Simulation summary

Task: estimate the r2SCAN+rVV10//rev-vdW-DF2 result for Ru(CO)4 on O/Ru(0001) at an O precoverage of 10.1 atoms/nm² (1.59 nm² cell) (remark: the same calculation in rev-vdW-DF2 missed its lab check on clean surfaces; a ligand is bound by another atom than usual; an adsorbed state may be short-lived; it may split as it lands; the clean surface's cell may differ in width).
Answer: weakening of adsorption relative to the clean surface (positive if weaker) 1.43 eV

Q: What does optB88-vdW//rev-vdW-DF2 give for Rh(acac)(CO)2 adsorbed on Rh(211) precovered with 7.9 NH per nm² (1.78 nm² cell, acac: acetylacetonate) (remark: the same calculation in rev-vdW-DF2 missed its lab check on clean surfaces; an adsorbed state may be short-lived; it binds differently on the clean surface)?
A: The weakening of adsorption relative to the clean surface (positive if weaker) is 2.02 eV.

Task: estimate the optB88-vdW//rev-vdW-DF2 result for Mo(CH2CHCH2)Cp(CO)2 adsorbed on Mo(110) precovered with 9.1 O per nm² (1.75 nm² cell) (remark: the same calculation in rev-vdW-DF2 missed its lab check on clean surfaces; it may split as it lands).
Answer: weakening of adsorption relative to the clean surface (positive if weaker) 1.85 eV

Task: estimate the rev-vdW-DF2 result for Ni(dmap)2 adsorbed on Ni/Si-terminated NiSi(111) precovered with 13.0 Si per nm² (1.54 nm² cell, dmap: 1-dimethylamino-2-propoxide) (remark: this method missed its lab check on clean surfaces; an adsorbed state may be short-lived; the search may have missed a lower arrangement of the layer; the clean surface was searched harder than the layer; it binds differently on the clean surface).
Answer: weakening of adsorption relative to the clean surface (positive if weaker) 2.97 eV